Calculations on wurtzite CdSe [P63mc] with PBE (remark: without LO-TO splitting) yield a highest optical phonon frequency at Γ of 174 cm⁻¹. With PBEsol, we obtain for a sheet of Sn2S3Se (on the lattice of Mo2S3Se) a mean nearest-neighbor separation of 2.493 angstrom, a thickness excluding van der Waals radii of 6.170 angstrom and a mean Sn-site bond distance (CN = 6) of 2.599 angstrom. Calculations on ordered Si0.625Ge0.375 [P-43m, No. 215] (-2.4% equibiaxial strain in (111)) with PBE (remark: doubtful: the gap is so narrow that the bands may be inverted) yield an average electron effective mass of 0.32 m₀. With PBE, we obtain for BiNb2SbS4 [P-3m1, No. 164] (+1% equibiaxial strain in (0001)) an out-of-plane strain normal to (0001) of -0.309 %.